First-principles data

crystal, symmetry, case, experimental value, theory, remark, result
w-BN, P63mc, "Cu substituting for B, 1 in 24", "undoped BN (hexagonal, P63/mmc): band gap = 6.0 eV (direct)", ωB97X, "doubtful: the run may have ended in a false, metastable or unconverged electronic or spin state", calculated maximum gap around the Fermi energy 4.885 eV; calculated gap between the highest occupied and lowest unoccupied levels 0.000 eV
YPd2Sn2, "P4/nmm, tetragonal", "(100)-oriented surface, 4.4 Å film", -, GGA-PBEsol, -, surface energy per unit area 0.95 J m⁻²
Mg5Pt6Al, "Immm, orthorhombic", "Ni substituting for Pt (NiPt) (13-fold site), 1 in 12", -, PET-OMat-S (machine-learned potential), -, ΔE_sub 1.23 eV
LaAg4Sn, F-43m, -, -, HSE06 hybrid DFT, -, electronic density of states near the Fermi level (within about 0.4 eV) 0.444 states/eV per atom
PbCdBr2I2, "C2/m, monoclinic", "neutral interstitial Cu (Cu(i)), 36-atom cell", -, rVV10, -, calculated maximum gap around the Fermi energy 1.649 eV; calculated gap between the highest occupied and lowest unoccupied levels 0.000 eV
VCr3Fe5, "Imm2, orthorhombic", -, -, r2SCAN meta-GGA, doubtful, V/N 11.9 Å3/atom
Zr4InSiC2, "P-6m2, hexagonal", "neutral vacant In site (VIn), 32-atom cell, from the pure elements", -, GGA-PBEsol, -, energy of formation 2.79 eV
Ba2AgIn2, C2/m, "Tl substituting for In (3-fold site), 1 in 12", -, r2SCAN+D3(BJ), -, electronic density of states near the Fermi level (within about 0.4 eV) 0.531 states/eV per atom